Within ωB97M-V//ωB97X-D3(BJ), the gas-phase dissociation Te(OH)(OEt)⁻ → Te(OH)⁻ + OEt (remark: not checked against measurements; a structure keeps a stray imaginary mode) is found to have a dissociation energy at 0 K of 1.59 eV.
Within ωB97M-V//ωB97X-D3(BJ), the gas-phase dissociation tBu⁺ → Me2C=CH2⁺ + H (parent molecule: tert-butyl radical) (remark: not checked against measurements) is found to have a dissociation energy at 0 K of 3.82 eV.
Within ωB97M-V//ωB97X-D3(BJ), the gas-phase dissociation BMeCl2⁺ → BCl2 + CH3⁺ (remark: not checked against measurements) is found to have a dissociation energy at 0 K of 3.46 eV.
the gas-phase dissociation SO2(OH)⁺ → SO(OH) + O⁺ was studied in ωB97M-V//ωB97X-D3(BJ) (remark: not checked against measurements), where its dissociation energy at 0 K equals 7.96 eV.
Within ωB97M-V//ωB97X-D3(BJ), the gas-phase dissociation GeMe(CF3)⁻ → Ge(CF3)⁻ + CH3 (remark: not checked against measurements) is found to have a dissociation energy at 0 K of 2.49 eV.
Within ωB97M-V//ωB97X-D3(BJ), the gas-phase dissociation MoOBr⁻ → MoO + Br⁻ (remark: not checked against measurements; a ground state's spin is unsure) is found to have a dissociation energy at 0 K of 2.36 eV.
the gas-phase dissociation GaCpMe⁻ (rearranged) → GaMe + Cp⁻ was studied in ωB97M-V//ωB97X-D3(BJ) (remark: not checked against measurements), where its dissociation energy at 0 K equals 1.06 eV.
Within ωB97M-V//ωB97X-D3(BJ), the gas-phase reaction CuI2⁻ → CuI + I⁻ (remark: not checked against measurements; the double hybrid and the other functionals disagree) is found to have a dissociation energy at 0 K of 2.73 eV.
O⁺ elimination from AsOF2⁺ in vacuum to yield AsF2 was studied in ωB97M-V//ωB97X-D3(BJ) (remark: not checked against measurements), where its dissociation energy at 0 K equals 6.07 eV.
Within ωB97M-V//ωB97X-D3(BJ), the gas-phase dissociation AlMe2(OH2)⁺ → AlMe(OH2)⁺ + CH3 (remark: not checked against measurements) is found to have a dissociation energy at 0 K of 3.77 eV.
the gas-phase dissociation NbF5(PH3)⁻ → NbF4(PH3)⁻ + F was studied in ωB97M-V//ωB97X-D3(BJ) (remark: not checked against measurements; a ground state's spin is unsure), where its dissociation energy at 0 K equals 5.72 eV.
GaClI⁻(g) → GaI⁻(g) + Cl(g) was studied in ωB97M-V//ωB97X-D3(BJ) (remark: not checked against measurements), where its dissociation energy at 0 K equals 4.85 eV.
the gas-phase dissociation POF3⁻ → PF3⁻ + O was studied in ωB97M-V//ωB97X-D3(BJ) (remark: not checked against measurements), where its dissociation energy at 0 K equals 5.94 eV.
Within ωB97M-V//ωB97X-D3(BJ), anion fragmentation (HfCl2(NH2)⁻ → HfCl2 + NH2⁻, gas phase) (remark: not checked against measurements) is found to have a dissociation energy at 0 K of 4.69 eV.
Within ωB97M-V//ωB97X-D3(BJ), the Pt⁺ + S dissociation channel of isolated PtS⁺ (remark: not checked against measurements; unsure, as CCSD(T) disagrees; includes a large, rough spin-orbit shift) is found to have a dissociation energy at 0 K of 3.33 eV.
Within ωB97M-V//ωB97X-D3(BJ), the ZrHCl⁺ + Cl dissociation pathway of isolated ZrHCl2⁺ (remark: not checked against measurements) is found to have a dissociation energy at 0 K of 4.69 eV.
the gas-phase dissociation WF(OH)⁺ → W(OH) + F⁺ was studied in ωB97M-V//ωB97X-D3(BJ) (remark: not checked against measurements; a ground state's spin is unsure), where its dissociation energy at 0 K equals 15.96 eV.
Within ωB97M-V//ωB97X-D3(BJ), the gas-phase dissociation MoCl4(NEt2)⁺ → MoCl3(NEt2)⁺ + Cl (remark: not checked against measurements; far from the other functionals; the ion is at best metastable) is found to have a dissociation energy at 0 K of 1.33 eV.
the gas-phase reaction LaCl2Br⁻ → LaClBr + Cl⁻ was studied in ωB97M-V//ωB97X-D3(BJ) (remark: not checked against measurements), where its dissociation energy at 0 K equals 3.24 eV.
Within ωB97M-V//ωB97X-D3(BJ), [Mo(C6H6)]⁻ → C6H6 + Mo⁻ (gas phase) (remark: not checked against measurements) is found to have a dissociation energy at 0 K of 0.91 eV.
Within ωB97M-V//ωB97X-D3(BJ), gas-phase formation of CF3⁻ from Se(CF3)⁻ by loss of atomic Se (remark: not checked against measurements) is found to have a dissociation energy at 0 K of 3.75 eV.
Within ωB97M-V//ωB97X-D3(BJ), the gas-phase dissociation TaMeCl⁻ → TaMe + Cl⁻ (remark: not checked against measurements; a ground state's spin is unsure) is found to have a dissociation energy at 0 K of 2.42 eV.
Within ωB97M-V//ωB97X-D3(BJ), the gas-phase dissociation Ta(NtBu)(NEt2)2⁻ → Ta(NtBu)(NEt2)⁻ + NEt2 (remark: not checked against measurements) is found to have a dissociation energy at 0 K of 3.77 eV.
Within ωB97M-V//ωB97X-D3(BJ), SiCl3 neutral loss (Si3Cl8⁻ → Si(SiCl3)Cl2⁻, gas phase) (parent molecule: octachlorotrisilane) (remark: not checked against measurements) is found to have a dissociation energy at 0 K of 1.60 eV.
the gas-phase dissociation HfCpF2⁻ → HfCpF + F⁻ was studied in ωB97M-V//ωB97X-D3(BJ) (remark: not checked against measurements; spin-contaminated), where its dissociation energy at 0 K equals 3.82 eV.
the Mn(CO)⁺ + H dissociation pathway of isolated MnH(CO)⁺ was studied in ωB97M-V//ωB97X-D3(BJ) (remark: not checked against measurements), where its dissociation energy at 0 K equals 2.54 eV.
the gas-phase dissociation HfCl3Br⁻ → HfCl3⁻ + Br was studied in ωB97M-V//ωB97X-D3(BJ) (remark: not checked against measurements), where its dissociation energy at 0 K equals 4.34 eV.
Within ωB97M-V//ωB97X-D3(BJ), the gas-phase dissociation Si(OMe)3(OPh)⁺ → Si(OMe)2(OPh) + OCH3⁺ (rearranged) (remark: not checked against measurements) is found to have a dissociation energy at 0 K of 4.66 eV.
the gas-phase dissociation BCl2(NHtBu)⁻ → BCl2⁻ + NHtBu was studied in ωB97M-V//ωB97X-D3(BJ) (remark: not checked against measurements; the ion is at best metastable; a dipole-bound anion wouldn't show in this basis), where its dissociation energy at 0 K equals 3.53 eV.
Within ωB97M-V//ωB97X-D3(BJ), the gas-phase dissociation IrCp(C2H4)⁺ → IrCp + C2H4⁺ (remark: not checked against measurements; unsure, as CCSD(T) disagrees) is found to have a dissociation energy at 0 K of 6.27 eV.
Within ωB97M-V//ωB97X-D3(BJ), the gas-phase dissociation SiF3(NHMe)⁺ → SiF3⁺ + NHMe (remark: not checked against measurements) is found to have a dissociation energy at 0 K of 4.24 eV.
Within ωB97M-V//ωB97X-D3(BJ), CuO2⁻(g) → CuO⁻(g) + O(g) (remark: not checked against measurements; unsure, as CCSD(T) disagrees; the double hybrid and the other functionals disagree) is found to have a dissociation energy at 0 K of 4.48 eV.